Crystal, Symmetry, Case, Theory, Mean strain normal to the load axis [%]
ordered WS₀.₅Se₁.₅, P3m1, +0.75% uniaxial strain along [1-100], r2SCAN+D3(BJ), -0.135
Pr₂O₃, P3̄m1, +1% uniaxial strain along [0001], DFT-PBEsol, -0.241
Ba₂Fe₂OS₂F₂, I4/mmm, -1.2% uniaxial strain along [001], DFT-PBEsol, 0.276
PdAg₃, I4/mmm, +3% uniaxial strain along [001], DFT-PBE, -1.217
BiSb5Te6, P3m1, -0.5% uniaxial strain along [11-20], PBE+D3(BJ), 0.151
ordered ZnS₀.₆Se₀.₄, R3m, +1.2% uniaxial strain along [1-100], DFT (LDA), -0.357
beta-tin Si, I4₁/amd, +1.2% uniaxial strain along [110], DFT-PBEsol, -0.342
NiCu₂Zn, P4/mmm, +1.5% uniaxial strain along [001], DFT-PBE, -0.533